Computed values

Ag2CuSbO4 (No. 8) / r2SCAN+rVV10 / mean atomic volume 13.1 Å³/atom
CsRe2N5 (P321) / HSEsol / calculated band gap E$_{g}$ 1.40 eV
monoclinic BiCuNi$_{2}$O$_{6}$ (C2/m) / r2SCAN+U+rVV10 / site magnetic moment (max.) 1.54 μ_B / saturation magnetization 0.00 T / E(lowest non-FM order) − E(FM) -116 meV per magnetic atom
monoclinic Na$_{5}$Cd$_{2}$InZr$_{2}$O$_{10}$ (C2/m) / HSE06 hybrid DFT / magnetization M 0.00 μ_B/atom
orthorhombic V$_{5}$Mn$_{2}$Zn$_{3}$ (Pmma) / r2SCAN meta-GGA / mean atomic volume 13.6 Å³/atom
monoclinic GeTcO$_{4}$ (P2$_{1}$/c) / HSE06 hybrid DFT / E$_{form}$ -1.62 eV per atom
tetragonal Ca$_{4}$IrAlSi$_{2}$ (211) surface (I4/mcm) / r2SCAN meta-GGA / work function φ 2.51 eV
monoclinic LaYTiO$_{5}$ (P2$_{1}$/m) / r2SCAN meta-GGA / E$_{form}$ -3.69 eV per atom
NiHfSe4 (P2) / r2SCAN+rVV10 / mean atomic volume 21.6 Å³/atom
orthorhombic LaNdMn$_{4}$GeSi$_{3}$ (Amm2) / r2SCAN meta-GGA (remark: 4f moments left out) / magnetization M 0.00 μ_B/atom
tetragonal CsTlO$_{2}$ (I$\bar{4}$2d) / r2SCAN meta-GGA / D$_{calc}$ 6.99 g/cm^3 / E$_{hull}$ (compound itself excluded from the hull) -14 meV atom⁻¹ / atomisation energy per atom 3.19 eV per atom
orthorhombic TbMnAsTe (Pmmn) / r2SCAN+rVV10 / E$_{form}$ -1.17 eV per atom
orthorhombic BaHfTe$_{2}$ (Cmcm) / r2SCAN meta-GGA / E$_{form}$ -1.39 eV per atom
tetragonal BaCdSbCl (P4/nmm) / r2SCAN meta-GGA / E$_{form}$ -1.52 eV per atom
hexagonal Ge$_{2}$Te (P6$_{3}$/mmc) / r2SCAN+rVV10 / calculated band gap E$_{g}$ 0.00 eV
orthorhombic ScGeNbO$_{6}$ (Pnc2) / r2SCAN meta-GGA / magnetization M 0.00 μ_B/atom
ZrRu2O5 (Pmn21) / r2SCAN meta-GGA (remark: the magnetic order is undecided) / magnetization M 0.05 μ_B/atom
triclinic Fe$_{4}$Mo$_{2}$O$_{9}$ (P$\bar{1}$) / r2SCAN+U / D$_{calc}$ 5.73 g/cm^3 / E$_{hull}$ (compound itself excluded from the hull) 29 meV atom⁻¹
zinc-blende BeS (F-43m) / r2SCAN+rVV10 / magnetization M 0.00 μ_B/atom
orthorhombic Ru$_{2}$IrO$_{5}$ (Pmn2$_{1}$) / r2SCAN meta-GGA / site magnetic moment (max.) 0.74 μ_B
BaAu3GaS4 (P4/nmm) / r2SCAN meta-GGA / mean atomic volume 26.1 Å³/atom
monoclinic Lu$_{3}$CuO$_{5}$ (P2$_{1}$/m) / r2SCAN meta-GGA / E$_{form}$ -3.20 eV per atom
Hg3Cd2Te5 (P3221) / r2SCAN+rVV10 / mean atomic volume 30.8 Å³/atom
monoclinic Ca$_{2}$Sb$_{2}$O$_{7}$ (P2$_{1}$) / r2SCAN meta-GGA / E$_{form}$ -2.25 eV per atom
hexagonal CrAl$_{4}$C$_{4}$ (P6$_{3}$/mmc) / r2SCAN meta-GGA / mean atomic volume 11.2 Å³/atom
Mn4GaGe (P2/m) / r2SCAN meta-GGA / site magnetic moment (max.) 3.61 μ_B / saturation magnetization 0.00 T / unsigned degree of spin polarisation at E$_{F}$ 0.00 % / E(lowest non-FM order) − E(FM) -124 meV per magnetic atom
orthorhombic Y$_{4}$O$_{5}$ (Pbca) / r2SCAN meta-GGA / calculated band gap E$_{g}$ 0.81 eV
SnNbO3F (Pna21) / HSE06 hybrid DFT / mean atomic volume 17.6 Å³/atom
tetragonal Ca$_{2}$NiCoN$_{2}$ (P4$_{2}$/mnm), double counting: fixed, bands: pbesol, kelvin: 600 / PBEsol+DMFT at 600 K with a fixed double counting / magnetic-ion character at the poorer band edge in DMFT, set to 0 if gapless or if a wide band determines the gap 0.00 %
orthorhombic AlGe$_{4}$ (Pmma) / r2SCAN meta-GGA / mean atomic volume 21.5 Å³/atom
tetragonal Fr$_{5}$BiH$_{2}$ (I4/mcm) / r2SCAN+rVV10 / magnetization M 0.00 μ_B/atom
orthorhombic La$_{3}$Co$_{4}$Ni$_{11}$ (Cmmm) / r2SCAN meta-GGA / D$_{calc}$ 8.39 g/cm^3 / E$_{hull}$ (compound itself excluded from the hull) 37 meV atom⁻¹ / atomisation energy per atom 4.71 eV per atom / N(E$_{F}$) 0.69 per eV per atom